Calculated properties

amorphous Fe62Si20Zr10B8 | r²SCAN (remark: a learned potential made the glass; the density missed its lab check) | Young's modulus 136.086 GPa | mean coordination by solid-angle shells 11.973 | mean bond length by solid-angle shells 2.597 Å
Fe₃Co (space group P2/m, No. 10) | r2SCAN + spin-orbit coupling | magnetic anisotropy constant 0.049 MJ/m³ | magnetic anisotropy energy 0.0035 meV per magnetic atom | magnetic anisotropy field 0.049 T | magnetic hardness parameter 0.10 | bound on the energy product 95 kJ/m³